* TiTaO$_4$ [Cmmm, orthorhombic]: optB88-vdW (remark: doubtful: it includes the strain energy of another functional's geometry) E$_{form}$ -3.20 eV/atom
* SnGeO4 [R-3m]: DFT-PBEsol E$_{form}$ -1.41 eV/atom
* TlAlSSe [P4/mmm]: DFT-PBE E$_{form}$ -0.24 eV/atom
* GST-124 [I$\bar{4}$m2, tetragonal]: rev-vdW-DF2 (remark: doubtful: it includes the strain energy of another functional's geometry) E$_{form}$ -0.01 eV/atom; vs measured: GeSb2Te4 (phase not stated): formation enthalpy -92 kJ/mol
* In$_2$GaSb$_3$ [I$\bar{4}$m2, tetragonal]: DFT (LDA) E$_{form}$ -0.10 eV/atom
* Sr2SeSO2 [R3m]: DFT-r2SCAN (remark: doubtful: it includes the strain energy of another functional's geometry) E$_{form}$ -1.91 eV/atom
* C$_3$Si$_5$ [P3m1, trigonal]: PET-OMat-S (machine-learned potential) E$_{form}$ 0.56 eV/atom
* SnPtS2Se2 [P3m1]: DFT-r2SCAN (remark: doubtful: it includes the strain energy of another functional's geometry) E$_{form}$ -0.43 eV/atom
* YLaAl$_2$O$_6$ [P2$_1$/c, monoclinic]: DFT-PBEsol E$_{form}$ -3.18 eV/atom
* Rh3Pb2Te2 [R-3m]: MACE-MPA-0 (machine-learned potential) E$_{form}$ -0.23 eV/atom
* Hf$_3$ZrO$_8$ [P$\bar{4}$m2, tetragonal]: DFT-PBEsol E$_{form}$ -3.60 eV/atom
* ScGaAl$_2$N$_4$ [P4/mmm, tetragonal]: DFT-r2SCAN E$_{form}$ -1.21 eV/atom